First-principles data

When Na2NpGeO6 [P42/m] is calculated with r2SCAN+U, the Ge 4p electron count per atom (filled states) is 1.0, the occupied Ge 4p band centre relative to the VBM is -3.53 eV, the O 2p electron count per atom (filled states) is 4.7 and the occupied O 2p band centre relative to the VBM is -2.14 eV.

When rhombohedral Sc4Pt2Au [R-3m] is calculated with DFT-r2SCAN, the Sc 3d electron count per atom (filled states) is 1.8, the band center ε_3d − E_F of occupied Sc states is -2.43 eV, the Pt 5d electron count per atom (filled states) is 9.0, the band center ε_5d − E_F of occupied Pt states is -3.97 eV, the Au 5d electron count per atom (filled states) is 9.5 and the band center ε_5d − E_F of occupied Au states is -5.49 eV.

When Th4UO10 [R-3m] is calculated with r2SCAN+U, the Th 6d electron count per atom (filled states) is 1.3, the occupied Th 6d band centre relative to the VBM is -4.75 eV, the Th 5f electron count per atom (filled states) is 0.6, the occupied Th 5f band centre relative to the VBM is -3.44 eV, the U 6d electron count per atom (filled states) is 1.4 and the occupied U 6d band centre relative to the VBM is -4.79 eV.

When MnGaF5 [Immm] is calculated with r2SCAN+U, the Mn 3d electron count per atom (filled states) is 5.1, the occupied Mn 3d band centre relative to the VBM is -1.85 eV, the Ga 4s electron count per atom (filled states) is 0.4, the occupied Ga 4s band centre relative to the VBM is -7.90 eV, the Ga 4p electron count per atom (filled states) is 0.5 and the occupied Ga 4p band centre relative to the VBM is -5.60 eV.

We ran DFT-r2SCAN on monoclinic Ho7Au2Te2 [C2/m] and found that its Ho 5d electron count per atom (filled states) is 2.1, its band center ε_5d − E_F of occupied Ho states is -2.05 eV, its Au 5d electron count per atom (filled states) is 9.4, its band center ε_5d − E_F of occupied Au states is -5.36 eV, its Te 5s electron count per atom (filled states) is 1.6 and its band center ε_5s − E_F of occupied Te states is -12.56 eV.

We ran DFT-r2SCAN on orthorhombic CuAl [P2_12_12_1] and found that its Cu 3d electron count per atom (filled states) is 9.7, its band center ε_3d − E_F of occupied Cu states is -4.15 eV, its Al 3p electron count per atom (filled states) is 2.5 and its band center ε_3p − E_F of occupied Al states is -4.60 eV.

We ran DFT-r2SCAN on tetragonal YGaSn2 [P4/mmm] and found that its Sn 5s electron count per atom (filled states) is 1.4, its band center ε_5s − E_F of occupied Sn states is -7.23 eV, its Sn 5p electron count per atom (filled states) is 2.5 and its band center ε_5p − E_F of occupied Sn states is -3.23 eV.

We ran DFT-r2SCAN on orthorhombic Y5Co2In4 [Pbam] and found that its Y 4d electron count per atom (filled states) is 2.1, its band center ε_4d − E_F of occupied Y states is -1.85 eV, its Co 3d electron count per atom (filled states) is 7.8, its band center ε_3d − E_F of occupied Co states is -1.86 eV, its In 5s electron count per atom (filled states) is 1.1 and its band center ε_5s − E_F of occupied In states is -5.79 eV.